Calculations on ZrSeTe (C2/m, #12) with r²SCAN+rVV10+SOC yield an electronic DOS in a window of about ±0.2 eV centered on the Fermi energy of 0.111 states/eV per atom.